| Crystal | System | Functional | Remark | Mean length of the stretching bonds [Å] |
|---|---|---|---|---|
| (101)-oriented alpha-cristobalite SiO2 with 4.9 Q3 Si-OH surface sites per nm² | band of the C-C stretch of CH3 bonded to C (mixed with the rock of CH3 bonded to C; the lower in wavenumber of 2 such; 4 modes per cell) at the reacting site after the step O-H* + Hf(NEt2)4 → O-Hf(NEt2)3* + HNEt2, supercell cross-section 1.6 nm² | rev-vdW-DF2 | the product may have lower forms | 1.531 |